According to r²SCAN, hexagonal Ni<sub>4</sub>LuB in P6/mmm (r2SCAN structure) has a ballistic conductance per area (across the (0001) plane) of 0.660 ×10¹⁵ S/m², a ballistic conductance per area (across the (10-10) plane) of 0.366 ×10¹⁵ S/m², a ballistic conductance per area (across the (11-20) plane) of 0.369 ×10¹⁵ S/m² and a ballistic conductance per area (across the (10-11) plane) of 0.509 ×10¹⁵ S/m². At the LAK level, beta1-InMg<sub>3</sub> (r2SCAN structure) shows a ballistic conductance per area (across the (0001) plane) of 0.596 ×10¹⁵ S/m², a ballistic conductance per area (across the (10-10) plane) of 0.591 ×10¹⁵ S/m², a ballistic conductance per area (across the (11-20) plane) of 0.596 ×10¹⁵ S/m² and a ballistic conductance per area (across the (10-11) plane) of 0.595 ×10¹⁵ S/m². According to r2SCAN with spin–orbit coupling, L12 Al3Zr in Pm-3m (remark: not checked against measurements) has a ballistic conductance per area (across the (001) plane) of 0.771 ×10¹⁵ S/m², a ballistic conductance per area (across the (110) plane) of 0.768 ×10¹⁵ S/m², a ballistic conductance per area (across the (111) plane) of 0.761 ×10¹⁵ S/m² and a ballistic conductance per area (mean over all planes) of 0.770 ×10¹⁵ S/m². According to HSE06, tetragonal InPd<sub>2</sub>La<sub>2</sub> in P4/mbm (r2SCAN structure) has a ballistic conductance per area (across the (001) plane) of 0.367 ×10¹⁵ S/m², a ballistic conductance per area (across the (100) plane) of 0.367 ×10¹⁵ S/m², a ballistic conductance per area (across the (110) plane) of 0.370 ×10¹⁵ S/m², a ballistic conductance per area (across the (101) plane) of 0.386 ×10¹⁵ S/m² and a ballistic conductance per area (across the (111) plane) of 0.395 ×10¹⁵ S/m². At the r2SCAN with spin–orbit coupling level, cubic Hg<sub>3</sub>Zr in Pm-3m (r2SCAN structure) (remark: the lattice has imaginary phonons at 295 K in one or more functionals) shows a ballistic conductance per area (across the (001) plane) of 0.528 ×10¹⁵ S/m², a ballistic conductance per area (across the (110) plane) of 0.549 ×10¹⁵ S/m² and a ballistic conductance per area (across the (111) plane) of 0.557 ×10¹⁵ S/m². At the r2SCAN with spin–orbit coupling level, orthorhombic NiNbAs in Pnma (r2SCAN structure, axes b < a < c) shows a ballistic conductance per area (across the (111) plane) of 0.149 ×10¹⁵ S/m². According to r²SCAN, tetragonal dizirconium silicide (Zr<sub>2</sub>Si) in I4/mcm (remark: not checked against measurements) has a ballistic conductance per area (across the (001) plane) of 0.525 ×10¹⁵ S/m², a ballistic conductance per area (across the (100) plane) of 0.295 ×10¹⁵ S/m², a ballistic conductance per area (across the (110) plane) of 0.291 ×10¹⁵ S/m², a ballistic conductance per area (across the (101) plane) of 0.460 ×10¹⁵ S/m², a ballistic conductance per area (across the (111) plane) of 0.423 ×10¹⁵ S/m² and a ballistic conductance per area (mean over all planes) of 0.389 ×10¹⁵ S/m². At the PBEsol level, orthorhombic Cu<sub>4</sub>Na<sub>3</sub>S<sub>4</sub> in Pbam (r2SCAN structure, axes c < a < b) shows a ballistic conductance per area (across the (001) plane) of 0.364 ×10¹⁵ S/m², a ballistic conductance per area (across the (100) plane) of 0.0356 ×10¹⁵ S/m², a ballistic conductance per area (across the (010) plane) of 0.0288 ×10¹⁵ S/m², a ballistic conductance per area (across the (110) plane) of 0.0351 ×10¹⁵ S/m², a ballistic conductance per area (across the (101) plane) of 0.324 ×10¹⁵ S/m² and a ballistic conductance per area (across the (011) plane) of 0.353 ×10¹⁵ S/m². According to LAK, CaIrSn2 in Cmcm (r2SCAN structure, axes a < c < b) has a ballistic conductance per area (across the (001) plane) of 0.348 ×10¹⁵ S/m², a ballistic conductance per area (across the (100) plane) of 0.437 ×10¹⁵ S/m², a ballistic conductance per area (across the (010) plane) of 0.261 ×10¹⁵ S/m², a ballistic conductance per area (across the (110) plane) of 0.417 ×10¹⁵ S/m², a ballistic conductance per area (across the (101) plane) of 0.422 ×10¹⁵ S/m² and a ballistic conductance per area (across the (011) plane) of 0.332 ×10¹⁵ S/m². According to LAK, YReB4 in Pbam (r2SCAN structure, axes c < a < b) has a ballistic conductance per area (across the (111) plane) of 0.262 ×10¹⁵ S/m². According to HSE06, InP3 in R-3m (r2SCAN structure) has a ballistic conductance per area (across the (0001) plane) of 0.0620 ×10¹⁵ S/m², a ballistic conductance per area (across the (10-10) plane) of 0.0568 ×10¹⁵ S/m², a ballistic conductance per area (across the (11-20) plane) of 0.0565 ×10¹⁵ S/m² and a ballistic conductance per area (across the (10-11) plane) of 0.0578 ×10¹⁵ S/m². At the r2SCAN with spin–orbit coupling level, inverse perovskite InTi<sub>3</sub>C (r2SCAN structure) shows a ballistic conductance per area (across the (001) plane) of 0.467 ×10¹⁵ S/m², a ballistic conductance per area (across the (110) plane) of 0.441 ×10¹⁵ S/m² and a ballistic conductance per area (across the (111) plane) of 0.439 ×10¹⁵ S/m². According to r2SCAN with spin–orbit coupling, orthorhombic AlPtCa in Pnma (r2SCAN structure, axes b < a < c) has a ballistic conductance per area (across the (111) plane) of 0.481 ×10¹⁵ S/m². According to HSE06, hexagonal Rh<sub>3</sub>LaSi<sub>2</sub> in P6/mmm (r2SCAN structure) has a ballistic conductance per area (across the (0001) plane) of 0.636 ×10¹⁵ S/m², a ballistic conductance per area (across the (10-10) plane) of 0.220 ×10¹⁵ S/m², a ballistic conductance per area (across the (11-20) plane) of 0.220 ×10¹⁵ S/m² and a ballistic conductance per area (across the (10-11) plane) of 0.537 ×10¹⁵ S/m². At the HSE06 level, orthorhombic IrNb in Pmma (r2SCAN structure, axes b < c < a) shows a ballistic conductance per area (across the (001) plane) of 0.772 ×10¹⁵ S/m², a ballistic conductance per area (across the (100) plane) of 0.660 ×10¹⁵ S/m², a ballistic conductance per area (across the (010) plane) of 0.941 ×10¹⁵ S/m², a ballistic conductance per area (across the (110) plane) of 0.950 ×10¹⁵ S/m², a ballistic conductance per area (across the (101) plane) of 0.782 ×10¹⁵ S/m² and a ballistic conductance per area (across the (011) plane) of 0.971 ×10¹⁵ S/m². At the r2SCAN with spin–orbit coupling level, CrB-type yttrium monosilicide in Cmcm (r2SCAN structure, axes c < a < b) shows a ballistic conductance per area (across the (111) plane) of 0.518 ×10¹⁵ S/m². According to r²SCAN, SrCa2In2Ge in Cmcm (r2SCAN structure, axes a < b < c) has a ballistic conductance per area (across the (111) plane) of 0.341 ×10¹⁵ S/m². According to HSE06, orthorhombic Al<sub>4</sub>CoLa in Pmma (r2SCAN structure, axes b < c < a) has a ballistic conductance per area (across the (001) plane) of 0.102 ×10¹⁵ S/m², a ballistic conductance per area (across the (100) plane) of 0.0934 ×10¹⁵ S/m², a ballistic conductance per area (across the (010) plane) of 0.0751 ×10¹⁵ S/m², a ballistic conductance per area (across the (110) plane) of 0.0838 ×10¹⁵ S/m², a ballistic conductance per area (across the (101) plane) of 0.104 ×10¹⁵ S/m² and a ballistic conductance per area (across the (011) plane) of 0.0884 ×10¹⁵ S/m². At the r²SCAN level, cubic ZnAg<sub>2</sub>Mg in Fm-3m (remark: not checked against measurements) shows a ballistic conductance per area (across the (001) plane) of 0.851 ×10¹⁵ S/m², a ballistic conductance per area (across the (110) plane) of 0.834 ×10¹⁵ S/m², a ballistic conductance per area (across the (111) plane) of 0.872 ×10¹⁵ S/m² and a ballistic conductance per area (mean over all planes) of 0.851 ×10¹⁵ S/m². According to r²SCAN, cubic AuLi<sub>2</sub>Sb in F-43m (r2SCAN structure) (remark: the lattice has imaginary phonons at 295 K in one or more functionals) has a ballistic conductance per area (across the (001) plane) of 0.0643 ×10¹⁵ S/m², a ballistic conductance per area (across the (110) plane) of 0.0623 ×10¹⁵ S/m² and a ballistic conductance per area (across the (111) plane) of 0.0597 ×10¹⁵ S/m². According to r2SCAN with spin–orbit coupling, hexagonal Hf<sub>5</sub>Ge<sub>3</sub> in P6<sub>3</sub>/mcm (r2SCAN structure) has a ballistic conductance per area (across the (0001) plane) of 0.386 ×10¹⁵ S/m², a ballistic conductance per area (across the (10-10) plane) of 0.242 ×10¹⁵ S/m², a ballistic conductance per area (across the (11-20) plane) of 0.239 ×10¹⁵ S/m² and a ballistic conductance per area (across the (10-11) plane) of 0.357 ×10¹⁵ S/m². According to PBEsol, cubic InPdLi<sub>2</sub> in F-43m (r2SCAN structure) has a ballistic conductance per area (across the (001) plane) of 0.849 ×10¹⁵ S/m², a ballistic conductance per area (across the (110) plane) of 0.809 ×10¹⁵ S/m² and a ballistic conductance per area (across the (111) plane) of 0.831 ×10¹⁵ S/m². According to r2SCAN with spin–orbit coupling, cubic InZrPt<sub>2</sub> in Fm-3m (r2SCAN structure) (remark: the lattice has imaginary phonons at 295 K in one or more functionals) has a ballistic conductance per area (across the (001) plane) of 0.664 ×10¹⁵ S/m², a ballistic conductance per area (across the (110) plane) of 0.727 ×10¹⁵ S/m² and a ballistic conductance per area (across the (111) plane) of 0.778 ×10¹⁵ S/m². According to PBEsol, B2 AuCd in Pm-3m (r2SCAN structure) (remark: the lattice has imaginary phonons at 295 K in one or more functionals) has a ballistic conductance per area (across the (001) plane) of 0.818 ×10¹⁵ S/m², a ballistic conductance per area (across the (110) plane) of 0.797 ×10¹⁵ S/m² and a ballistic conductance per area (across the (111) plane) of 0.828 ×10¹⁵ S/m². At the LAK level, orthorhombic Ga<sub>5</sub>Zr<sub>3</sub> in Cmcm (r2SCAN structure, axes b < a < c) shows a ballistic conductance per area (across the (111) plane) of 0.323 ×10¹⁵ S/m². According to LAK, Ti5CuSb3 in P63/mcm (r2SCAN structure) has a ballistic conductance per area (across the (0001) plane) of 0.427 ×10¹⁵ S/m², a ballistic conductance per area (across the (10-10) plane) of 0.255 ×10¹⁵ S/m², a ballistic conductance per area (across the (11-20) plane) of 0.259 ×10¹⁵ S/m² and a ballistic conductance per area (across the (10-11) plane) of 0.382 ×10¹⁵ S/m². According to HSE06, MgRuSn4 in I4/mcm (r2SCAN structure) has a ballistic conductance per area (across the (001) plane) of 0.236 ×10¹⁵ S/m², a ballistic conductance per area (across the (100) plane) of 0.0999 ×10¹⁵ S/m², a ballistic conductance per area (across the (110) plane) of 0.108 ×10¹⁵ S/m², a ballistic conductance per area (across the (101) plane) of 0.164 ×10¹⁵ S/m² and a ballistic conductance per area (across the (111) plane) of 0.150 ×10¹⁵ S/m². According to PBEsol, LaNi2B2C in I4/mmm (r2SCAN structure) has a ballistic conductance per area (across the (001) plane) of 0.452 ×10¹⁵ S/m², a ballistic conductance per area (across the (100) plane) of 0.699 ×10¹⁵ S/m², a ballistic conductance per area (across the (110) plane) of 0.686 ×10¹⁵ S/m², a ballistic conductance per area (across the (101) plane) of 0.675 ×10¹⁵ S/m² and a ballistic conductance per area (across the (111) plane) of 0.676 ×10¹⁵ S/m². At the PBEsol level, trigonal ditantalum nitride (Ta<sub>2</sub>N) in P-3m1 (r2SCAN structure) shows a ballistic conductance per area (across the (0001) plane) of 0.906 ×10¹⁵ S/m², a ballistic conductance per area (across the (10-10) plane) of 0.695 ×10¹⁵ S/m², a ballistic conductance per area (across the (11-20) plane) of 0.695 ×10¹⁵ S/m² and a ballistic conductance per area (across the (10-11) plane) of 0.747 ×10¹⁵ S/m². According to r2SCAN with spin–orbit coupling, hexagonal Bi<sub>5</sub>MgLa<sub>3</sub> in P6<sub>3</sub>/mcm (r2SCAN structure) (remark: without dispersion, so weakly bound layers or chains may lie too far apart) has a ballistic conductance per area (across the (0001) plane) of 0.170 ×10¹⁵ S/m², a ballistic conductance per area (across the (10-10) plane) of 0.110 ×10¹⁵ S/m², a ballistic conductance per area (across the (11-20) plane) of 0.110 ×10¹⁵ S/m² and a ballistic conductance per area (across the (10-11) plane) of 0.159 ×10¹⁵ S/m². At the PBEsol level, WC-type niobium mononitride (r2SCAN structure) shows a ballistic conductance per area (across the (0001) plane) of 0.0985 ×10¹⁵ S/m², a ballistic conductance per area (across the (10-10) plane) of 0.132 ×10¹⁵ S/m², a ballistic conductance per area (across the (11-20) plane) of 0.132 ×10¹⁵ S/m² and a ballistic conductance per area (across the (10-11) plane) of 0.123 ×10¹⁵ S/m². At the r²SCAN level, tetragonal Rh<sub>2</sub>SrGe<sub>2</sub> in I4/mmm (r2SCAN structure) shows a ballistic conductance per area (across the (001) plane) of 0.398 ×10¹⁵ S/m², a ballistic conductance per area (across the (100) plane) of 0.320 ×10¹⁵ S/m², a ballistic conductance per area (across the (110) plane) of 0.319 ×10¹⁵ S/m², a ballistic conductance per area (across the (101) plane) of 0.346 ×10¹⁵ S/m² and a ballistic conductance per area (across the (111) plane) of 0.328 ×10¹⁵ S/m².